DFT results

An O atom (bonded to 1 In, 1 Ga and 1 Zn; 2.96 Å from the defect) at interstitial H (charge -1; as a hydroxyl; nearest metals Zn at 2.1 Å, Ga at 2.4 Å, In at 2.5 Å, Zn at 2.6 Å and Zn at 2.7 Å) in non-crystalline InGaZnO₄ was studied in HSE06 on r2SCAN geometries (remark: such values missed their lab check; a learned potential made the glass; metals trap two of the electrons, and in HSE06 such forms are almost never as stable as charge +1; includes a lasting rearrangement of the glass), where its ¹⁷O quadrupole coupling constant (C_Q) equals 6.18 MHz.